Calculated properties

Crystal	Symmetry	System	Functional	Remark	Result
hexagonal TaN	P-6m2, no. 187	(10-10) cleavage through a layer of substitutional Mo on Ta sites, WC-type structure, 2.95 Mo per nm² or 1 per 4 primitive surface cells, neutral cell, cleaved between planes 1.70 Å apart, N-terminated on one side and Ta-terminated on the other	DFT-r2SCAN	r2SCAN probably overstates the clean faces' magnetism	largest magnetic moment on any atom after rigid separation by 0.65 Å 0.55 Bohr magnetons; largest magnetic moment on any atom after rigid separation by 0.9 Å 0.77 Bohr magnetons; largest magnetic moment on any atom after rigid separation by 1.4 Å 0.63 Bohr magnetons; largest magnetic moment on any atom after rigid separation by 2.2 Å 0.88 Bohr magnetons; largest magnetic moment on any atom after complete rigid separation 0.76 Bohr magnetons
cubic TaC	Fm-3m, no. 225	free-standing wire, 0.61 nm across and running along [111],, 20 atoms/cell, cell formula Ta10C10	RPBE on rescaled r²SCAN geometries	-	max. site magnetic moment 0.29 Bohr magnetons; min. on-site moment μ_min (negative if antiparallel to μ_max) -0.01 Bohr magnetons; Σμ_i over all atoms in the 20-atom cell 1.56 Bohr magnetons
trigonal Al3Ni2	P-3m1, no. 164	free-standing wire, 0.47 nm across and running along [10-10],, 9 atoms/cell, cell formula Al5Ni4	DFT-r2SCAN	partly reconstructed from the ideal cut; magnetic here, unlike the bulk, perhaps spuriously; functionals differ widely on its moments; its moments gain little, and may vanish with more k-points	max. site magnetic moment 0.15 Bohr magnetons; min. on-site moment μ_min (negative if antiparallel to μ_max) 0.00 Bohr magnetons; Σμ_i over all atoms in the 9-atom cell 0.50 Bohr magnetons
Os2Al3	I4/mmm	free-standing 0.44 nm diameter [110] nanowire, 5 atoms per repeat, as Al3Os2	DFT-r2SCAN	partly reconstructed from the ideal cut; magnetic here, unlike the bulk, perhaps spuriously	max. site magnetic moment 0.32 Bohr magnetons; min. on-site moment μ_min (negative if antiparallel to μ_max) -0.01 Bohr magnetons; Σμ_i over all atoms in the 5-atom cell 0.52 Bohr magnetons
tetragonal Ta2Si	I4/mcm, no. 140	free-standing wire, 0.83 nm across and running along [100],, 21 atoms/cell, cell formula Ta14Si7	PBEsol on rescaled r²SCAN geometries	functionals differ widely on its moments	max. site magnetic moment 0.00 Bohr magnetons
Al3Ti	I4/mmm	free-standing 1.33 nm diameter [110] nanowire, D022 structure, 48 atoms per repeat, as Al36Ti12	DFT-r2SCAN	magnetic here, unlike the bulk, perhaps spuriously	max. site magnetic moment 1.40 Bohr magnetons; min. on-site moment μ_min (negative if antiparallel to μ_max) -0.19 Bohr magnetons; Σμ_i over all atoms in the 48-atom cell 5.45 Bohr magnetons
cubic OsSi	Pm-3m, no. 221	free-standing wire, 1.18 nm across and running along [110],, 36 atoms/cell, cell formula Os18Si18	DFT-r2SCAN	magnetic here, unlike the bulk, perhaps spuriously; functionals differ widely on its moments; its moments gain little, and may vanish with more k-points	max. site magnetic moment 0.33 Bohr magnetons; min. on-site moment μ_min (negative if antiparallel to μ_max) -0.33 Bohr magnetons; Σμ_i over all atoms in the 36-atom cell 0.60 Bohr magnetons
orthorhombic Ru2Si	Pnma, no. 62	freestanding 0.2-nm-thick (010)-oriented thin film, 1-atom-thick layer	RPBE on rescaled r²SCAN geometries	-	max. site magnetic moment 1.58 Bohr magnetons; min. on-site moment μ_min (negative if antiparallel to μ_max) -0.08 Bohr magnetons; Σμ_i over all atoms in the 6-atom cell 6.08 Bohr magnetons
tetragonal NbP	I41md, no. 109	freestanding 0.66-nm-thick (112)-oriented thin film, 6-atomic-layer slab, asymmetric termination, ordered N adsorption on the Nb-terminated top side at a coverage of 3.4 × 10¹⁴ atoms/cm²	DFT-r2SCAN	magnetic here, unlike the bulk, perhaps spuriously; functionals differ widely on its moments	max. site magnetic moment 0.22 Bohr magnetons; min. on-site moment μ_min (negative if antiparallel to μ_max) -0.11 Bohr magnetons; Σμ_i over all atoms in the 13-atom cell 0.04 Bohr magnetons
Ru2Al3	I4/mmm	free-standing 0.63 nm diameter [100] nanowire, 7 atoms per repeat, as Al4Ru3	DFT-r2SCAN	magnetic here, unlike the bulk, perhaps spuriously; its moments gain little, and may vanish with more k-points	max. site magnetic moment 0.12 Bohr magnetons; min. on-site moment μ_min (negative if antiparallel to μ_max) 0.00 Bohr magnetons; Σμ_i over all atoms in the 7-atom cell 0.41 Bohr magnetons
hexagonal Co	P63/mmc, no. 194	freestanding 0.79-nm-thick (0001)-oriented thin film, 4-atomic-layer slab, ordered Cl adsorption on the top side at a coverage of 9.6 × 10¹⁴ atoms/cm²	r²SCAN on rescaled PBEsol geometries	a lower magnetic state may have been missed	max. site magnetic moment 1.89 Bohr magnetons; min. on-site moment μ_min (negative if antiparallel to μ_max) 0.05 Bohr magnetons; Σμ_i over all atoms in the 9-atom cell 14.88 Bohr magnetons
hexagonal Ru	P63/mmc, no. 194	freestanding 0.68-nm-thick (11-20)-oriented thin film, 5-atomic-layer slab, ordered O adsorption on the top side at a coverage of 5 × 10¹⁴ atoms/cm²	PBEsol on rescaled r²SCAN geometries	functionals differ widely on its moments	max. site magnetic moment 0.00 Bohr magnetons
Al2Sc	Fd-3m	free-standing 0.46 nm diameter [110] nanowire, 5 atoms per repeat, as Al3Sc2	RPBE on rescaled r²SCAN geometries	-	max. site magnetic moment 0.22 Bohr magnetons; min. on-site moment μ_min (negative if antiparallel to μ_max) 0.00 Bohr magnetons; Σμ_i over all atoms in the 5-atom cell 0.44 Bohr magnetons
orthorhombic TiSi	Pnma, no. 62	free-standing wire, 1.06 nm across and running along [001],, 30 atoms/cell, cell formula Ti15Si15	DFT-r2SCAN	magnetic here, unlike the bulk, perhaps spuriously; another spin state competes	max. site magnetic moment 0.84 Bohr magnetons; min. on-site moment μ_min (negative if antiparallel to μ_max) -0.10 Bohr magnetons; Σμ_i over all atoms in the 30-atom cell 2.17 Bohr magnetons
cubic AlSc	Pm-3m, no. 221	free-standing wire, 0.58 nm across and running along [111],, 8 atoms/cell, cell formula Al4Sc4	DFT-r2SCAN	partly reconstructed from the ideal cut; magnetic here, unlike the bulk, perhaps spuriously	max. site magnetic moment 0.61 Bohr magnetons; min. on-site moment μ_min (negative if antiparallel to μ_max) -0.01 Bohr magnetons; Σμ_i over all atoms in the 8-atom cell 1.88 Bohr magnetons
cubic Cu	Fm-3m, no. 225	(111) cleavage through a layer of substitutional Mn on Cu sites, 18.09 Mn atoms/nm² (1 per primitive in-plane cell), charge-neutral supercell, cleaved between atomic layers 2.06 Å apart	DFT-r2SCAN	-	largest magnetic moment on any atom after rigid separation by 2.2 Å 3.53 Bohr magnetons; largest magnetic moment on any atom after complete rigid separation 3.54 Bohr magnetons